Relaxed structures from a DFT study of the Ga vacancy at the Ga core of the 30° Shockley partial in GaP (F-43m)

They can include metastable forms and reference structures, such as a clean host or a free molecule. Learned potentials proposed many of the starting structures, and made any amorphous part.

The defect in the perfect supercell (Ga287P288, charge -1), relaxed in r2SCAN:
575
Lattice="20.0321 -18.8864 0 20.0321 18.8864 0 0 0 15.4207" pbc="T T T"
Ga 22.26 -15.734 0
P 22.251 -13.375 0.002
Ga 17.799 -12.592 -0.001
Ga 24.477 -12.59 0.006
P 17.797 -10.23 0.001
P 24.466 -10.233 0.008
Ga 20.023 -9.441 0.004
Ga 26.692 -9.445 0.005
P 13.351 -7.083 -0.001
P 20.022 -7.08 0.005
P 26.697 -7.091 0.005
Ga 15.576 -6.291 0.002
Ga 22.251 -6.297 0.006
P 15.579 -3.928 0.004
P 22.26 -3.935 0.004
Ga 24.494 -3.159 -0.001
Ga 11.13 -3.14 0.002
Ga 17.806 -3.138 0.006
P 11.131 -0.778 0.005
P 17.804 -0.775 0.01
P 24.488 -0.795 0.001
Ga 6.683 0.007 0.001
Ga 13.355 0.018 0.009
Ga 20.033 0.007 0.006
P 6.681 2.368 0.005
P 13.352 2.38 0.015
P 20.029 2.369 0.009
Ga 22.258 3.149 0.003
Ga 8.906 3.17 0.01
Ga 15.572 3.182 0.017
P 8.904 5.529 0.014
P 15.567 5.546 0.035
P 22.254 5.51 0.002
Ga 17.796 6.324 0.014
Ga 11.128 6.359 0.025
P 11.101 8.717 0.025
P 17.787 8.681 0.01
Ga 13.192 9.851 0.313
Ga 32.41 -6.743 1.722
P 16.519 11.856 1.737
P 32.356 -4.212 1.843
Ga 18.913 -15.744 1.923
P 18.91 -13.382 1.927
P 25.583 -13.386 1.935
Ga 14.461 -12.598 1.923
Ga 21.136 -12.592 1.93
P 14.461 -10.234 1.926
P 21.132 -10.23 1.933
P 27.777 -10.249 1.946
Ga 29.991 -9.464 1.945
Ga 16.685 -9.442 1.929
Ga 23.36 -9.444 1.935
P 10.014 -7.087 1.923
P 16.686 -7.08 1.93
P 23.361 -7.084 1.935
P 30.052 -7.123 1.89
Ga 12.238 -6.294 1.926
Ga 18.913 -6.29 1.933
Ga 25.596 -6.31 1.926
P 5.569 -3.938 1.922
P 12.242 -3.931 1.929
P 18.917 -3.928 1.934
P 25.609 -3.947 1.923
Ga 27.851 -3.183 1.901
Ga 34.492 -3.197 1.888
Ga 7.793 -3.147 1.926
Ga 14.467 -3.138 1.932
Ga 21.148 -3.146 1.931
P 1.114 -0.792 1.919
P 7.793 -0.786 1.929
P 14.466 -0.776 1.936
P 21.145 -0.784 1.933
P 27.836 -0.817 1.916
P 34.498 -0.824 1.909
Ga 30.078 -0.07 1.9
Ga 3.338 -0.005 1.924
Ga 10.017 0.008 1.933
Ga 16.691 0.018 1.937
Ga 23.375 -0.005 1.928
Ga 36.721 -0.019 1.913
P 30.061 2.308 1.912
P 36.72 2.347 1.919
P 3.335 2.356 1.927
P 10.014 2.367 1.937
P 16.686 2.381 1.943
P 23.371 2.357 1.929
Ga 5.56 3.144 1.932
Ga 25.6 3.136 1.924
Ga 32.273 3.13 1.917
Ga 12.236 3.167 1.942
Ga 18.914 3.162 1.936
P 12.227 5.525 1.947
P 18.911 5.522 1.937
P 25.596 5.499 1.924
P 32.27 5.494 1.921
Ga 7.775 6.288 1.941
Ga 21.138 6.301 1.93
Ga 27.824 6.278 1.921
P 27.821 8.643 1.922
P 21.135 8.661 1.925
Ga 23.362 9.44 1.922
Ga 30.044 9.437 1.923
Ga 16.636 9.499 1.914
P 23.367 11.801 1.918
Ga 18.797 12.585 1.857
Ga 25.594 12.586 1.922
P 18.919 14.948 1.909
Ga 21.144 15.73 1.917
Ga 14.446 6.326 1.96
P 14.432 8.676 1.99
Ga 28.967 -6.328 3.827
P 28.96 -3.969 3.832
P 35.612 -3.956 3.826
Ga 31.224 -3.291 3.765
Ga 4.452 -3.154 3.848
Ga 24.496 -3.157 3.85
P 31.192 -0.889 3.813
P 37.838 -0.795 3.842
Ga 26.723 -0.021 3.842
Ga 33.389 -0.029 3.831
P 26.714 2.343 3.848
P 33.386 2.338 3.842
Ga 28.946 3.113 3.839
Ga 35.608 3.136 3.846
P 28.938 5.481 3.846
Ga 31.158 6.283 3.848
P 17.778 8.687 3.839
P 24.479 8.65 3.849
Ga 26.707 9.431 3.849
Ga 20.007 9.453 3.846
P 19.972 11.813 3.797
P 26.71 11.795 3.847
Ga 15.551 12.561 3.779
Ga 22.216 12.586 3.825
P 22.258 14.948 3.843
Ga 17.797 15.728 3.834
Ga 20.03 18.881 3.845
P 20.028 -16.53 3.85
Ga 22.254 -15.741 3.854
P 15.574 -13.386 3.85
P 22.249 -13.38 3.858
Ga 17.798 -12.593 3.854
Ga 24.476 -12.592 3.862
P 11.124 -10.239 3.85
P 17.797 -10.23 3.857
P 24.467 -10.233 3.867
Ga 13.348 -9.446 3.852
Ga 20.023 -9.441 3.86
Ga 26.694 -9.449 3.872
P 13.349 -7.083 3.854
P 20.024 -7.078 3.861
P 26.719 -7.092 3.852
Ga 8.902 -6.298 3.851
Ga 15.574 -6.29 3.856
Ga 22.254 -6.296 3.86
P 8.906 -3.936 3.853
P 15.579 -3.927 3.86
P 22.262 -3.934 3.858
Ga 11.13 -3.143 3.857
Ga 17.805 -3.136 3.861
P 4.452 -0.792 3.852
P 11.13 -0.782 3.86
P 17.802 -0.773 3.866
P 24.49 -0.794 3.853
Ga 6.677 -0.001 3.857
Ga 13.354 0.013 3.864
Ga 20.032 0.008 3.861
P 6.675 2.359 3.86
P 13.351 2.373 3.869
P 20.027 2.369 3.863
Ga 22.257 3.148 3.857
Ga 8.9 3.151 3.866
Ga 15.575 3.168 3.875
P 8.895 5.507 3.87
P 15.567 5.527 3.886
P 22.253 5.509 3.857
Ga 11.12 6.304 3.88
Ga 17.788 6.324 3.857
Ga 24.481 6.288 3.852
P 11.118 8.654 3.876
Ga 13.366 9.413 3.948
P 13.342 11.756 3.885
Ga 30.073 -0.06 5.745
P 16.676 11.806 5.732
Ga 18.916 -15.741 5.778
P 18.913 -13.379 5.781
P 25.59 -13.378 5.791
Ga 14.461 -12.597 5.777
Ga 21.139 -12.59 5.785
P 14.46 -10.234 5.78
P 21.135 -10.228 5.788
P 27.814 -10.232 5.799
Ga 16.684 -9.441 5.783
Ga 23.362 -9.442 5.793
P 10.015 -7.087 5.777
P 16.683 -7.078 5.784
P 23.372 -7.081 5.785
P 30.045 -7.095 5.789
Ga 12.238 -6.294 5.782
Ga 18.908 -6.288 5.785
Ga 25.61 -6.305 5.78
Ga 32.275 -6.327 5.812
P 32.29 -3.969 5.764
P 5.568 -3.94 5.774
P 12.242 -3.932 5.785
P 18.917 -3.924 5.789
P 25.611 -3.943 5.777
Ga 27.848 -3.173 5.764
Ga 34.509 -3.166 5.755
Ga 7.792 -3.149 5.78
Ga 14.467 -3.138 5.788
Ga 21.148 -3.143 5.785
P 1.114 -0.79 5.773
P 7.792 -0.788 5.784
P 14.466 -0.776 5.793
P 21.145 -0.781 5.788
P 27.835 -0.811 5.77
P 34.504 -0.801 5.764
Ga 3.339 -0.002 5.778
Ga 10.017 0.004 5.789
Ga 16.691 0.018 5.797
Ga 23.377 -0.004 5.782
Ga 36.726 -0.008 5.769
P 30.06 2.315 5.762
P 3.337 2.359 5.782
P 10.014 2.363 5.794
P 16.685 2.38 5.807
P 23.371 2.358 5.784
P 36.724 2.355 5.774
Ga 5.563 3.149 5.787
Ga 25.602 3.134 5.777
Ga 32.275 3.13 5.768
Ga 12.239 3.156 5.8
Ga 18.913 3.164 5.79
P 12.235 5.512 5.808
P 18.906 5.526 5.787
P 25.596 5.497 5.779
P 32.27 5.494 5.774
Ga 7.785 6.297 5.797
Ga 14.463 6.294 5.831
Ga 21.135 6.302 5.782
Ga 27.825 6.272 5.776
P 27.821 8.638 5.777
P 21.131 8.663 5.774
Ga 10.015 9.433 5.802
Ga 16.685 9.448 5.79
Ga 23.36 9.44 5.774
Ga 30.043 9.436 5.777
P 23.355 11.802 5.753
Ga 18.902 12.585 5.755
Ga 25.586 12.584 5.767
P 18.92 14.948 5.762
Ga 21.144 15.735 5.769
P 14.468 8.644 5.872
P 20.032 -16.525 7.705
Ga 22.258 -15.737 7.71
P 15.575 -13.381 7.705
P 22.254 -13.376 7.713
Ga 17.8 -12.59 7.708
Ga 24.481 -12.588 7.719
P 11.124 -10.239 7.705
P 17.796 -10.229 7.71
P 24.479 -10.228 7.72
Ga 13.348 -9.445 7.707
Ga 20.021 -9.44 7.713
Ga 26.71 -9.444 7.728
P 13.35 -7.082 7.71
P 20.02 -7.077 7.709
P 26.711 -7.084 7.717
Ga 8.9 -6.299 7.703
Ga 15.574 -6.289 7.713
Ga 22.247 -6.294 7.706
Ga 28.948 -6.31 7.724
P 8.906 -3.936 7.707
P 15.579 -3.926 7.716
P 22.263 -3.932 7.711
P 28.944 -3.948 7.705
P 35.623 -3.937 7.687
Ga 24.498 -3.155 7.708
Ga 31.169 -3.167 7.683
Ga 4.458 -3.149 7.701
Ga 11.13 -3.143 7.712
Ga 17.805 -3.133 7.719
P 4.457 -0.787 7.705
P 11.13 -0.782 7.717
P 17.802 -0.769 7.727
P 24.492 -0.793 7.708
P 31.173 -0.809 7.697
P 37.843 -0.788 7.697
Ga 0.003 0 7.701
Ga 6.681 0.003 7.711
Ga 13.354 0.013 7.722
Ga 20.032 0.01 7.716
Ga 26.725 -0.019 7.703
Ga 33.395 -0.013 7.691
P 26.715 2.343 7.705
P 6.678 2.363 7.715
P 13.352 2.374 7.731
P 20.026 2.372 7.719
P 33.388 2.351 7.698
Ga 22.256 3.15 7.712
Ga 28.949 3.106 7.7
Ga 35.611 3.144 7.7
Ga 8.903 3.156 7.721
Ga 15.575 3.17 7.744
P 8.9 5.514 7.726
P 22.25 5.511 7.711
P 28.94 5.477 7.703
Ga 11.127 6.305 7.736
Ga 17.799 6.306 7.724
Ga 24.48 6.289 7.706
Ga 31.158 6.284 7.702
P 11.123 8.661 7.742
P 17.799 8.664 7.721
P 24.477 8.651 7.703
Ga 20.026 9.445 7.71
Ga 26.706 9.431 7.703
P 20.039 11.805 7.678
P 26.707 11.795 7.695
Ga 15.575 12.588 7.671
Ga 22.262 12.589 7.689
P 22.267 14.951 7.694
Ga 17.815 15.736 7.69
P 15.57 5.53 7.768
Ga 13.348 9.449 7.788
P 13.348 11.805 7.784
Ga 18.919 -15.736 9.633
P 18.914 -13.376 9.635
P 25.596 -13.372 9.646
Ga 14.462 -12.594 9.632
Ga 21.139 -12.588 9.639
P 14.46 -10.232 9.635
P 21.134 -10.228 9.64
Ga 16.685 -9.44 9.638
Ga 23.361 -9.443 9.644
P 10.012 -7.086 9.633
P 16.687 -7.078 9.639
P 23.347 -7.082 9.632
Ga 12.237 -6.293 9.637
Ga 18.913 -6.289 9.64
Ga 25.573 -6.303 9.633
P 5.573 -3.937 9.629
P 12.242 -3.931 9.641
P 18.919 -3.926 9.643
P 25.604 -3.941 9.638
P 32.298 -3.93 9.615
Ga 27.842 -3.169 9.645
Ga 7.796 -3.144 9.635
Ga 14.467 -3.136 9.645
Ga 21.15 -3.144 9.64
Ga 34.527 -3.146 9.62
P 1.124 -0.782 9.627
P 7.796 -0.783 9.639
P 21.147 -0.782 9.642
P 27.831 -0.806 9.636
P 34.509 -0.786 9.62
Ga 30.068 -0.052 9.646
Ga 3.347 0.005 9.633
Ga 10.02 0.012 9.644
Ga 23.378 -0.004 9.638
Ga 36.733 0.003 9.624
P 30.059 2.321 9.638
P 3.343 2.365 9.637
P 10.018 2.372 9.65
P 23.372 2.358 9.638
P 36.727 2.363 9.628
Ga 25.602 3.136 9.634
Ga 32.273 3.138 9.626
Ga 5.568 3.155 9.643
P 25.596 5.499 9.633
P 32.27 5.501 9.63
Ga 21.138 6.3 9.643
Ga 27.825 6.274 9.631
P 27.821 8.64 9.631
P 21.137 8.66 9.641
Ga 23.366 9.44 9.633
Ga 30.044 9.437 9.633
P 16.727 11.81 9.575
P 23.38 11.802 9.618
Ga 18.945 12.598 9.608
Ga 25.603 12.587 9.626
P 18.942 14.958 9.613
Ga 21.162 15.743 9.622
P 27.823 -10.221 9.659
Ga 30.056 -9.431 9.674
P 30.038 -7.074 9.674
Ga 32.259 -6.272 9.73
P 14.467 -0.774 9.651
Ga 16.689 0.026 9.659
P 16.682 2.393 9.677
Ga 12.242 3.173 9.658
Ga 18.914 3.162 9.652
P 12.237 5.533 9.671
P 18.909 5.522 9.656
Ga 7.791 6.308 9.655
Ga 14.455 6.347 9.701
P 14.444 8.718 9.748
Ga 16.686 9.453 9.652
P 35.66 -3.911 11.537
P 37.857 -0.772 11.549
Ga 33.388 -0.004 11.544
P 20.057 11.812 11.537
Ga 15.67 12.613 11.503
Ga 22.276 12.593 11.545
Ga 17.842 15.757 11.54
P 20.037 -16.518 11.56
Ga 22.261 -15.734 11.565
P 15.575 -13.379 11.56
P 22.252 -13.375 11.567
Ga 17.8 -12.589 11.563
Ga 24.478 -12.589 11.573
P 11.124 -10.238 11.561
P 17.797 -10.228 11.565
P 24.468 -10.232 11.571
Ga 13.348 -9.445 11.563
Ga 20.023 -9.44 11.568
Ga 26.694 -9.443 11.584
P 13.35 -7.082 11.565
P 20.022 -7.078 11.568
P 26.659 -7.09 11.553
Ga 28.893 -6.353 11.628
Ga 8.902 -6.296 11.562
Ga 15.575 -6.29 11.567
Ga 22.25 -6.295 11.568
P 28.944 -3.977 11.567
P 8.907 -3.933 11.564
P 15.58 -3.928 11.571
P 22.26 -3.933 11.569
Ga 31.193 -3.257 11.572
Ga 24.494 -3.157 11.569
Ga 4.465 -3.144 11.557
Ga 11.131 -3.139 11.568
Ga 17.806 -3.138 11.572
P 31.187 -0.865 11.582
P 4.462 -0.783 11.561
P 11.133 -0.776 11.572
P 17.806 -0.775 11.578
P 24.489 -0.793 11.566
Ga 0.015 0.01 11.555
Ga 6.686 0.009 11.566
Ga 13.356 0.022 11.578
Ga 20.034 0.007 11.572
Ga 26.72 -0.017 11.565
P 26.713 2.346 11.563
P 6.684 2.37 11.571
P 13.352 2.386 11.587
P 20.03 2.369 11.576
P 33.384 2.357 11.552
Ga 22.259 3.148 11.568
Ga 28.944 3.118 11.563
Ga 35.611 3.145 11.556
Ga 8.909 3.169 11.577
Ga 15.565 3.21 11.608
P 8.906 5.527 11.583
P 22.255 5.509 11.568
P 28.937 5.485 11.561
P 15.549 5.588 11.648
Ga 11.129 6.345 11.597
Ga 17.791 6.32 11.585
Ga 24.483 6.289 11.563
Ga 31.158 6.285 11.56
P 11.123 8.702 11.619
P 17.786 8.676 11.59
P 24.482 8.652 11.561
Ga 26.709 9.434 11.559
Ga 20.019 9.452 11.571
P 26.711 11.798 11.558
P 22.275 14.955 11.55
Ga 13.341 9.528 11.716
P 13.427 11.927 11.717
P 16.765 11.829 13.419
Ga 18.924 -15.73 13.488
P 18.915 -13.371 13.491
P 25.59 -13.377 13.5
Ga 14.462 -12.597 13.489
Ga 21.14 -12.586 13.495
P 14.461 -10.234 13.491
P 21.133 -10.227 13.496
P 27.808 -10.229 13.506
Ga 16.686 -9.442 13.494
Ga 23.36 -9.443 13.499
Ga 30.006 -9.339 13.521
P 10.014 -7.086 13.49
P 16.686 -7.08 13.495
P 23.355 -7.082 13.498
P 30.115 -7.029 13.452
Ga 12.239 -6.293 13.493
Ga 18.913 -6.291 13.497
Ga 25.588 -6.31 13.499
P 32.437 -4.075 13.482
P 5.572 -3.935 13.487
P 12.243 -3.93 13.495
P 18.918 -3.929 13.499
P 25.608 -3.945 13.494
Ga 27.848 -3.174 13.495
Ga 7.796 -3.142 13.491
Ga 14.468 -3.137 13.498
Ga 21.148 -3.146 13.497
Ga 34.573 -3.081 13.464
P 1.126 -0.778 13.484
P 7.798 -0.78 13.494
P 14.467 -0.775 13.503
P 21.146 -0.784 13.499
P 27.831 -0.809 13.491
P 34.52 -0.743 13.467
Ga 30.068 -0.055 13.496
Ga 3.349 0.005 13.489
Ga 10.021 0.019 13.499
Ga 16.691 0.02 13.504
Ga 23.376 -0.005 13.495
Ga 36.749 0.018 13.477
P 30.058 2.318 13.49
P 3.341 2.364 13.493
P 10.022 2.381 13.505
P 16.688 2.384 13.514
P 23.372 2.358 13.495
P 36.732 2.374 13.483
Ga 25.6 3.137 13.491
Ga 32.273 3.132 13.486
Ga 5.565 3.153 13.498
Ga 12.245 3.19 13.514
Ga 18.917 3.163 13.504
P 18.911 5.523 13.507
P 25.596 5.5 13.49
P 32.27 5.496 13.487
P 12.239 5.556 13.526
Ga 7.782 6.31 13.508
Ga 21.139 6.3 13.496
Ga 27.824 6.279 13.489
P 27.822 8.644 13.488
P 21.139 8.661 13.494
Ga 23.366 9.443 13.489
Ga 30.045 9.438 13.489
Ga 16.654 9.481 13.515
P 23.371 11.805 13.485
Ga 18.967 12.61 13.468
Ga 25.597 12.588 13.487
P 18.949 14.968 13.47
Ga 21.167 15.748 13.478
Ga 14.428 6.449 13.591
P 14.381 8.86 13.717
P 33.002 -6.25 13.826
Ga 15.341 12.713 15.07
Ga 28.953 -6.366 15.34
P 20.036 -16.516 15.416
P 15.574 -13.384 15.417
P 11.125 -10.239 15.416
Ga 13.349 -9.446 15.419
Ga 8.901 -6.296 15.417
P 28.964 -3.988 15.404
P 8.906 -3.934 15.419
P 35.665 -3.861 15.38
Ga 31.23 -3.3 15.409
Ga 4.458 -3.147 15.415
P 31.197 -0.897 15.398
P 4.458 -0.786 15.418
P 37.858 -0.767 15.404
Ga 0.013 0.012 15.412
Ga 26.72 -0.019 15.417
Ga 33.39 -0.023 15.409
P 26.713 2.345 15.417
P 33.385 2.343 15.412
Ga 28.944 3.117 15.415
Ga 35.609 3.139 15.414
P 28.938 5.484 15.415
Ga 24.482 6.29 15.418
Ga 31.158 6.284 15.415
P 24.48 8.652 15.416
Ga 20.015 9.45 15.418
Ga 26.707 9.435 15.416
P 20.028 11.81 15.41
P 26.709 11.798 15.415
Ga 22.253 12.592 15.415
P 22.266 14.953 15.41
Ga 17.851 15.763 15.401
